Simulation summary

Within r2SCAN0, chalcopyrite MgSiAs$_{2}$ (-1.5% equibiaxial strain in (100)) is found to have an onset of strong absorption (10 per μm) of 3.717 eV, a reflectance at 589 nm of 24.07 %, a refractive index at 589 nm of 2.927, an extinction coefficient at 589 nm of 0.000, a refractive index at 193 nm of 2.502 and an extinction coefficient at 193 nm of 2.644.
Within SCAN+rVV10, Rb4NiO4 [C2/m] is found to have a largest spin moment on one atom of 0.950 μB.
Within HSE06+D3(BJ), C$_{6}$H$_{2}$Cl$_{2}$N$_{2}$O [P2$_{1}$2$_{1}$2$_{1}$] is found to have a calculated smallest direct gap of 2.946 eV.
Within PBEsol, intermetallic Co$_{3}$Zn$_{2}$Al [I4/mmm] is found to have an energy of formation of -0.21 eV per atom.